Within PET-MAD-S 1.6 (machine-learned potential), NaLiNb2O4 [P-3m1] is found to have a modulus of rigidity (Hill average) of 93.95 GPa, a polycrystalline Young's modulus (Hill) of 229.0 GPa, a second-order elastic constant C11 of 341.6 GPa, a second-order elastic constant C12 of 95.64 GPa, a second-order elastic constant C13 of 39.52 GPa and a second-order elastic constant C33 of 228.3 GPa.
Within PBE, V4AlSe8 [F-43m] is found to have a volume per atom of 21 Å3/atom.
InAlN2 [Pmn21] (at 6 GPa) was studied in PBE, where its maximum distance from In to its first-shell neighbors equals 2.169 Å and its volume change equals -3.617 %.
Within PBE, tetragonal titanium tantalum carbide (TiTaC2) [P4/mmm, #123] is found to have a min. optical phonon freq. at Γ (imag. as negative) of 238.3 1/cm.